First-principles data

Crystal  Space group  experiment  Functional  Remark  Result
ZnAl6SiN8  Pm  -  DFT (PBEsol)  -  density 3.655 g/cm³; mean distance to the nearest neighbour 1.848 Å; lattice constant a 5.413 Å; lattice constant b 3.090 Å; lattice constant c 9.980 Å; β of the conventional cell 90.22 °
Al4AuPd  Cccm, orthorhombic  -  DFT (PBEsol)  -  density 6.913 g/cm³; mean distance to the nearest neighbour 2.635 Å; lattice constant a 5.217 Å; lattice constant b 8.724 Å; lattice constant c 8.683 Å; mean distance from the Pd site to its 10 nearest neighbours 2.641 Å
In3Pt2Zn  R3m, rhombohedral  -  DFT (PBE)  -  density 10.28 g/cm³; mean distance to the nearest neighbour 2.716 Å; lattice constant a 4.508 Å; lattice constant c 22.04 Å; mean distance from the Zn site to its 4 nearest neighbours 2.746 Å
C2NbSi  P3m1, trigonal  -  DFT (PBE)  -  density 4.853 g/cm³; mean distance to the nearest neighbour 1.969 Å; lattice constant a 3.234 Å; lattice constant c 16.43 Å; mean distance from the Nb site to its 4 nearest neighbours 2.074 Å
Nd2PdO4  I4/mmm  density = 7.654 g/cm³ (X-ray density, X-ray powder diffraction)  DFT (PBE)  -  density 7.566 g/cm³
CrNiTi2O6  R3  -  DFT (PBE)  not the ground state  density 4.909 g/cm³; mean distance to the nearest neighbour 1.937 Å; lattice constant a 5.052 Å; lattice constant c 13.88 Å; mean distance from the Cr site to its 6 nearest neighbours 2.011 Å
AsNa2NbO6  R32, rhombohedral  -  DFT (PBEsol)  -  density 3.675 g/cm³; mean distance to the nearest neighbour 1.845 Å; lattice constant a 5.668 Å; lattice constant c 15.09 Å; mean distance from the As site to its 3 nearest neighbours 1.678 Å
CdCl6PbRb2  P4/mmm, tetragonal  -  DFT (PBEsol)  -  density 3.683 g/cm³; mean distance to the nearest neighbour 2.835 Å; lattice constant a 5.455 Å; lattice constant c 10.65 Å; mean distance from the Rb site to its 12 nearest neighbours 3.832 Å
Sc2BN3  Immm  -  DFT (PBEsol)  -  density 4.139 g/cm³; mean distance to the nearest neighbour 1.961 Å; lattice constant a 2.872 Å; lattice constant b 4.597 Å; lattice constant c 8.676 Å; mean distance from the B site to its 6 nearest neighbours 2.013 Å
GaN6Sc5  P-6m2, hexagonal  -  DFT (r2SCAN)  -  density 3.996 g/cm³; mean distance to the nearest neighbour 2.126 Å; lattice constant a 3.681 Å; lattice constant c 13.40 Å; mean distance from the Sc site to its 4 nearest neighbours 2.149 Å
P3Zn4  R-3m, rhombohedral  -  rev-vdW-DF2  -  density 5.040 g/cm³; mean distance to the nearest neighbour 2.448 Å; lattice constant a 3.727 Å; lattice constant c 29.12 Å; mean distance from the Zn site to its first shell of neighbours 2.533 Å
In2BAlAs4  P3m1  -  DFT (PBEsol)  -  density 5.096 g/cm³; mean distance to the nearest neighbour 2.388 Å; lattice constant a 3.985 Å; lattice constant c 13.44 Å; mean distance from the B site to its 4 nearest neighbours 2.312 Å